When substitutional O on the S site in freestanding 2H-MoS₂ monolayer is calculated with r2SCAN+rVV10 (remark: a lower bound, as the guest's own compounds aren't counted; not checked against measurements), the formation energy when neutral (Mo-rich, with O from O2 gas) is -2.73 eV and the formation energy when neutral (S-rich, with O from O2 gas) is -1.34 eV. When substitutional I on the Se site in freestanding 2H-MoSe₂ monolayer is calculated with rev-vdW-DF2 (remark: not checked against measurements), the formation energy when neutral (from solid I and solid Se) is 1.98 eV. When substitutional Os on the W site in freestanding 2H-WSe₂ monolayer is calculated with rev-vdW-DF2 (remark: a lower bound, as the guest's own compounds aren't counted; not checked against measurements), the formation energy when neutral (W-rich, with Os from hcp Os) is 2.57 eV and the formation energy when neutral (Se-rich, with Os from hcp Os) is 1.09 eV. We ran HSE06 on free-standing single layer of 1T-HfS₂ with one adsorbed titanium atom (remark: not checked against measurements) and found that its formation energy when neutral (from hcp Ti) is 0.61 eV. When Ag_In defect in a free-standing InSe monolayer is calculated with r2SCAN+rVV10 (remark: not checked against measurements), the formation energy when neutral (from fcc Ag and solid In) is 2.06 eV. We ran r2SCAN+rVV10 on Sn on B's site in free-standing monolayer h-BN (remark: depends on the cell's size; a lower bound, as the guest's own compounds aren't counted; not checked against measurements) and found that its formation energy when neutral (B-rich, with Sn from α-Sn) is 5.91 eV and its formation energy when neutral (N-rich, with Sn from α-Sn) is 3.23 eV. When a single Cs atom adsorbed on a suspended 2H-WS₂ monolayer is calculated with r2SCAN+rVV10 (remark: depends on the cell's size; not checked against measurements), the formation energy when neutral (from bcc Cs) is -1.11 eV. When O on Te's site beside a vacancy of Te across the layer in free-standing monolayer 2H-MoTe2 is calculated with rev-vdW-DF2 (remark: a lower bound, as the guest's own compounds aren't counted; not checked against measurements), the formation energy when neutral (Mo-rich, with O from O2 gas) is -0.59 eV and the formation energy when neutral (Te-rich, with O from O2 gas) is -0.06 eV. When an adsorbed Ti adatom on a free-standing pentagonal PdSe₂ sheet one layer thick is calculated with r2SCAN+rVV10 (remark: not checked against measurements), the formation energy when neutral (from hcp Ti) is -0.40 eV.